Task: estimate the DFT-r2SCAN result for V2AlB6 (space group P6/mmm).
Answer: shear modulus G 203 GPa and E 475 GPa

Q: What does DFT-r2SCAN give for a (110)-oriented surface of tetragonal BNdPt₃ (space group P4mm)?
A: The γ_surf is 1.51 J m⁻².

Q: What does r2SCAN, from the Fermi surface give for orthorhombic Mg₃N₄Tc (space group Pmn2₁)?
A: The mean plasma frequency is 0.48 eV.

Q: What does r2SCAN, calibrated give for Ti2NbSn (space group Cmcm) (element: Sn)?
A: The ¹¹⁹Sn Mössbauer isomer shift is 1.50 mm/s.

Q: What does DFT-r2SCAN give for TbMn4Al8 (space group I4/mmm) (remark: 4f moments left out)?
A: The total magnetic moment per atom is 0.00 Bohr magnetons per atom.

Q: What does phonons at Γ and the response to a field (r2SCAN+rVV10) give for AuGaTeS (space group Cc) (temperature: 600, carriers: electrons, doping: 19)?
A: The AMSET input static dielectric constant ε_0 is 10.8 and the effective polar optical phonon energy is 27 meV.

Task: estimate the DFT-r2SCAN result for AgMg2GaS4 (space group Pmn21).
Answer: E_form -1.15 eV per atom

Q: What does Meep, on r2SCAN give for tetragonal ordered Pd₃Ga₀.₅Al₀.₅ (space group P4/mmm)?
A: The WGP extinction ratio at 365 nm is 24.9 dB and the optical transmission through the wire-grid polarizer (WGP) at 365 nm is 68 %.

Task: estimate the a thermal average over PBEsol's bands (fitted to HSE06's, with spin-orbit coupling) result for chalcopyrite As₂MgSn (space group I4̄2d).
Answer: HSE06 conductivity effective mass of electrons 0.102 m₀

Task: estimate the DFT-r2SCAN result for cubic AlN₈Ta₇ (space group Fm3̄m).
Answer: bulk modulus 338 GPa

Q: What does DFT-HSE06 give for orthorhombic BaCu₂S₄Si (space group I222)?
A: The calculated E_gap is 2.07 eV.

Q: What does harmonic phonons (r2SCAN+U, with PBEsol+U's Born charges) give for trigonal K₃O₈V₃ (space group P3̄m1)?
A: The lowest q = 0 optical phonon wavenumber at the r2SCAN+U level (negative for an unstable mode) is 61 cm⁻¹, the max. phonon frequency at q = 0 (r2SCAN+U, without NAC) is 967 cm⁻¹, the min ω_ph(q) over cell-doubling q (r2SCAN+U, < 0 if imaginary) is -19 cm⁻¹, the largest imaginary phonon frequency (r2SCAN+U, reported as negative, 0 if none) is -19 cm⁻¹ and the maximum phonon frequency ω_max calculated with r²SCAN+U is 1005 cm⁻¹.

Task: estimate the r2SCAN+rVV10 result for monoclinic Ag₄CdGe₂S₇ (space group Cc).
Answer: total magnetic moment per atom 0.00 Bohr magnetons per atom

Task: estimate the DFT-HSE06 result for orthorhombic Ag₂GeS₂Se (space group Cmc2₁).
Answer: calculated E_gap 1.45 eV

Q: What does a photodiode's simulation (drift-diffusion, with HSE06's gap and AMSET on r2SCAN's bands) give for B3 MgTe?
A: The quantum efficiency under 355 nm illumination is 100 %.

Task: estimate the DFT-HSE06 result for orthorhombic O₂₀Sn₇Ti₃ (space group Amm2).
Answer: calculated E_gap 3.28 eV

Q: What does Boltzmann equation in r2SCAN give for trigonal Bi₂CaO₆ (space group P3̄1m)?
A: The r2SCAN coherence fraction κ_C/(κ_P + κ_C) at room temperature is 3.04 %, the highest-to-lowest directional ratio of lattice thermal conductivity κ_l at room temperature obtained by solving the BTE with r2SCAN force constants is 2.21, the lattice thermal conductivity along the least conductive direction at room temperature (BTE, r2SCAN) is 3.73 W/(m·K), the mean fractional phonon linewidth ⟨Γ/ω⟩ at room temperature from r²SCAN is 1.5 % and the orientation-averaged phonon thermal conductivity at room temperature from r²SCAN Boltzmann transport calculations is 6.72 W/(m·K).

Task: estimate the DFT-r2SCAN result for Ba3Lu2O5Te (space group P4/mmm).
Answer: mass density 7.18 g/cm³, E_compound − E_competing phases -5 meV/atom and atomisation energy per atom 6.03 eV per atom

Task: estimate the DFT-r2SCAN result for orthorhombic Cu₂S₂Se₂SnZn (space group Fmm2).
Answer: volume 21.4 Å³ per atom

Q: What does DFT-r2SCAN give for tetragonal HfN₂Ta (space group P4/mmm)?
A: The hyperbolic bandwidth is 0.00 eV, the chroma in the L*a*b* color space is 6, the L* is 96, the a* (redness/greenness) is -1, the yellowness (b*) is 5 and the lowest plasma energy E_p over electric-field directions is 9.63 eV.

Q: What does DFT-r2SCAN give for a (110)-oriented surface of tetragonal Ag₄Ga₂Na (space group P4₂/mnm)?
A: The γ_surf is 0.79 J m⁻².

Q: What does anisotropic Eliashberg theory in r2SCAN give for tetragonal Cu₅GeZn₂ (space group I4/mmm)?
A: The r2SCAN superconducting critical temperature from the anisotropic Eliashberg equations is 0.0 K.

Q: What does r2SCAN+rVV10 give for Sb3Te2 (space group P-3m1)?
A: The shear modulus G is 23 GPa and the E is 57 GPa.

Q: What does r2SCAN+rVV10 give for tetragonal Ba₄Bi₂O (space group I4mm)?
A: The bulk modulus is 34 GPa.

Q: What does r2SCANh give for tetragonal Ag₂HgSnTe₄ (space group I4̄)?
A: The volume is 33.9 Å³ per atom.

Q: What does r2SCAN+rVV10 give for orthorhombic GaPr₃Te₂ (space group Fddd) (remark: without scattering by electrons; metallic, and in good metals electrons carry most of the heat; the lattice part leaves out scattering by electrons, so may be too high)?
A: The a-axis lattice thermal conductivity at room temperature (r2SCAN, phonon BTE) is 11.07 W/(m·K), the r2SCAN lattice thermal conductivity κ_L in the b direction at room temperature from the phonon Boltzmann equation is 11.89 W/(m·K), the c-axis κ_lat at room temperature from first-principles Boltzmann transport (r²SCAN) is 9.64 W/(m·K), the direction-averaged phonon thermal conductivity of the isotopically pure crystal at room temperature from the Boltzmann transport equation with r2SCAN is 11.01 W/(m·K) and the r2SCAN-BTE phonon thermal conductivity at room temperature, maximised over all directions is 11.89 W/(m·K).

Task: estimate the DFT-r2SCAN result for orthorhombic As₄Rh₄Sm₃ (space group Immm).
Answer: E_form -1.17 eV per atom

Task: estimate the DFT-HSE06 result for tetragonal Mo₂O₆Ta (space group P4₂/mnm).
Answer: site magnetic moment (max.) 1.56 μ_B, μ_0M_s 0.00 T and magnetic energy difference ΔE = E_other − E_FM (lowest-energy other order) -56 meV per magnetic atom

Q: What does DFT-r2SCAN give for triclinic Na₂O₇Se₂ (space group P1̄)?
A: The electron density-of-states effective mass is 0.64 m₀, the hole DOS mass is 7.83 m₀, the smallest splitting between the lowest and next conduction bands near the conduction band minimum is 1.02 eV, the effective electron mass m_n* in the direction of lowest mass is 0.59 m₀, the electron effective mass in the heaviest direction is 0.71 m₀ and the magnitude of the exchange splitting of the conduction band edge is 0.00 eV.

Task: estimate the DFT-HSE06 result for MgCd2Te3 (space group Imm2).
Answer: E_form -0.74 eV per atom

Task: estimate the DFT-r2SCAN result for a (110)-oriented surface of orthorhombic N₆Ti₃W (space group Cmc2₁).
Answer: E_vac − E_VBM 5.97 eV

Q: What does DFT-HSE06 give for rhombohedral GaInO₆Zn₃ (space group R3m)?
A: The calculated E_gap is 2.80 eV.
Measurements on GaInO6Zn3 (amorphous) find an optical gap of 2.95 eV (298 K, nominal target composition, film Zn content differs, Tauc plot).